Simulation summary

Q: What does r²SCAN give for the interchange of one Ga atom and one S atom in Ga<sub>7</sub>S<sub>10</sub> (gallium sulfide) (R32, no. 155) (charge: 0) (remark: ends as another defect, in which an exchanged atom lies far from the site that it was given)?
A: The ΔE for site exchange of a nearby atom pair is 3.16 eV.